Ti5MoZn4 (P4/mmm), neutral titanium vacancy (site 3 of 3), pure-element reservoirs, 40-atom supercell; DFT-PBEsol; formation energy 3.30 eV
Ti3AuC (Pm-3m), neutral titanium vacancy, supercell size: 40 atoms; DFT-r2SCAN; density of states within about 0.4 eV of the Fermi level 0.610 states/eV per atom
Fe6Co2Pd3Ni (P4mm), chromium substitutional on iron (site 3 of 6), Cr doping level: 16.7%; DFT-r2SCAN; density of states within about 0.4 eV of the Fermi level 0.697 states/eV per atom; spin polarisation near the Fermi level -29.69 %; net spin moment of the cell 21.55 μB; largest spin moment on one atom 3.159 μB
La3Ga4Cl (I4/mcm), fluorine substitutional on chlorine, 1 out of 4; DFT-HSE06; density of states within about 0.4 eV of the Fermi level 0.277 states/eV per atom
Sc4Ga2O(100) (I4/mmm), 10.4-Å-thick slab; DFT-PBEsol; surface energy 1.46 J/m2
Ti5WMn4 (P4/mmm); MACE-MPA-0 (machine-learned potential); formation energy -0.20 eV/atom
Ta7W5 (Cmmm), neutral tantalum-on-tungsten antisite defect (next to 8 Ta), 24-atom supercell, W-rich conditions; DFT-PBEsol; formation energy 0.42 eV
CoNi2Cu3Al6 (Cmmm), Fe substituting for Ni, 1 in 4; DFT-r2SCAN (remark: doubtful); net spin moment of the cell 3.205 μB; largest spin moment on one atom 1.578 μB
HfVS4 (P-3m1); PBEsol+DMFT; largest lasting moment of a d shell in the paramagnet 0.912 μB; largest instantaneous moment of a d shell 1.920 μB
GdAlO3 (Imma); DFT-r2SCAN; largest spin moment on one atom 6.756 μB; vs experiment: GdAlO3 (Pnma): ordered moment 6.1 μB (for Gd, below 0.83 of the Néel temperature, neutron diffraction)
Pt3Pd13 (Amm2), Zn substituting for Pd (site 2 of 7), 1 in 26; DFT-r2SCAN; lattice constant a 7.831 Å; lattice constant b 7.798 Å; lattice constant c 7.817 Å; mean distance from the doped site to its 12 nearest neighbours 2.730 Å; change in volume per atom -0.349 %
calcium titanate-type MgAl2O4, mercury substitutional on aluminum, 1 out of 12; DFT-PBEsol; calculated widest gap near the Fermi level 3.325 eV; calculated gap between filled and empty levels 0.213 eV
Ti6CoCu5(010) (Cmm2), 12.9-Å-thick slab; optPBE-vdW; density of states within about 0.2 eV of the Fermi level 0.730 states/eV per atom
L12 PtNi3, bismuth substitutional on nickel, 1 out of 24; MS-PBEl (remark: doubtful: it includes the strain energy of another functional's geometry); substitution energy 1.25 eV
Nb3MoRu2 (P4/mmm); PET-OMat-S (machine-learned potential); formation energy -0.18 eV/atom
ordered Mg0.5Zn0.5La2 (P4/mmm); DFT-r2SCAN; lattice constant a 3.908 Å; lattice constant c 12.41 Å
TiV2NiSi2 (R-3m), neutral Ni vacancy, 24-atom cell, from the pure elements; DFT-PBEsol; formation energy 0.15 eV
Pd2AgGa(110) (P4/mmm), 4.1-Å-thick slab; DFT-r2SCAN; mean distance to the nearest neighbour 2.612 Å; distance between the film's outermost nuclei 2.357 Å; shortest distance between two atoms 2.546 Å
Hf3Rh2NiInAl2 (Cm), neutral hafnium-on-aluminum antisite defect, supercell size: 27 atoms; DFT-r2SCAN; largest shift of a host atom 0.195 Å
SrAu2AgGe (Imm2); r2SCAN+D3(BJ)-ATM; formation energy -0.46 eV/atom
NbPdAu7 (Imm2); PET-OMAD-S (machine-learned potential); bulk modulus 171 GPa
Ca6Pd5Ag (Cmmm), (010) surface, 14.9 Å film; DFT-r2SCAN (remark: doubtful); density of states within about 0.2 eV of the Fermi level 0.316 states/eV per atom
Y2Pd6B (P4/mmm), neutral palladium vacancy (12-fold site), supercell size: 36 atoms; DFT-PBEsol; density of states within about 0.4 eV of the Fermi level 0.363 states/eV per atom
V8Sn(101) (I4/mmm), 5.8-Å-thick slab; DFT-r2SCAN; mean distance to the nearest neighbour 2.410 Å; distance between the film's outermost nuclei 4.283 Å; shortest distance between two atoms 2.290 Å
Ba8La (I4/mmm); DFT-PBEsol; volume 53.7 Å³/atom
Mg2Sc6N (Fm-3m), (111) surface, 20.9 Å film; DFT-r2SCAN; calculated band gap 0.00 eV
WTa2Nb4 (C2/m); PET-MAD-S 1.6 (machine-learned potential); volume 17.8 Å³/atom
Zr4IrGa (P4/mcc), neutral iridium-on-gallium antisite defect, supercell size: 24 atoms; DFT-r2SCAN; mean outward shift of the defect site's first shell of neighbours -0.027 Å; largest shift of a host atom 0.035 Å
Ba2EuReO6(110) (Fm-3m), 6.0-Å-thick slab; DFT-PBEsol (remark: not the ground state); calculated band gap 0.00 eV
InGeTe3 (P-31m), 2D sheet, number of layers: 4; PET-OMat-S+D3(BJ) (machine-learned potential); cleavage energy 0.34 J/m2
Ag3PSe4 (Pmn21), S substituting for Se (site 1 of 3), 1 in 16; DFT-HSE06; calculated widest gap near the Fermi level 1.360 eV; calculated gap between filled and empty levels 1.360 eV
CrMnSe4, neutral selenium vacancy (next to 2 Cr and 1 Mn) in a sheet, supercell size: 36 atoms; r2SCAN+rVV10; density of states within about 0.4 eV of the Fermi level 0.328 states/eV per atom; spin polarisation near the Fermi level 67.57 %; net spin moment of the cell 32.51 μB; largest spin moment on one atom 3.486 μB